| crystal | symmetry | system | functional | remark | surface energy σ [J m-2] |
|---|---|---|---|---|---|
| CaBi2O4 | Fdd2 | (110) surface, 8.2 Å film | BEEF-vdW | doubtful: it includes the strain energy of another functional's geometry | 0.19 |
| MAX-phase Ti₂GaC(10-10) slab | - | thickness t = 5.3 Å | HSE06 | doubtful: it includes the strain energy of another functional's geometry | 2.68 |
| 9R lithium(0001) slab | - | thickness t = 7.4 Å | r2SCAN+D4 | doubtful: it includes the strain energy of another functional's geometry | 0.55 |
| Zr2S | P-3m1 | (11-20) surface, 14.1 Å film | HSE06 | doubtful: it includes the strain energy of another functional's geometry | 1.77 |
| monoclinic Mg5 Pd6 Sn1(001) slab | P2/m, #10 | thickness t = 13.2 Å | r2SCAN+rVV10 | - | 1.44 |
| RbCuTe3 | C2/c | (001) surface, 7.7 Å film | PBEsol | - | 0.21 |
| AcCuTeO6 | P312 | (11-20) surface, 5.2 Å film | r²SCAN | - | 1.04 |
| orthorhombic Au1 In1(001) slab | Cmcm, #63 | thickness t = 6.4 Å | PET-OMat-S (machine-learned potential) | - | 0.62 |